{"formula": "amorphous Ga-Zn oxide (Ga:Zn = 1:2)", "case": "Ga atom (bonded to 4 O at 1.80 to 1.90 Å), defect-free, quenched sample 2", "xc": "LAK on r2SCAN geometries", "remark": "such values missed their lab check; a learned potential made the glass; the sign means little, as η is near 1", "NQCC C_Q for Ga-71 [MHz]": 14.0}
{"formula": "isolated Cl adatom on single-layer MoS₂", "xc": "rev-vdW-DF2", "remark": "the same calculation in r2SCAN+rVV10 missed its lab check on barriers", "lowest hopping diffusion barrier [eV]": 0.231}